First-principles data

r2SCAN gives the (11-20) surface plane of K4ZnP2 (R-3m) (film thickness 5.6 Å) a surface energy of 0.28 J/m².